Computed values

Compound, Case, Theory, Remark, Highest stable charge state [e], Lowest stable net charge [e]
cubic AlP, interstitial nitrogen (N_i), DD-RSH-CAM, a lower state may be missing; this method missed its lab check, 2, -1